Cu2NbVO6 in R3 by PET-OMat-S+D3(BJ) (machine-learned potential) => ω_max(Γ) of the simulation cell 695.7 cm-1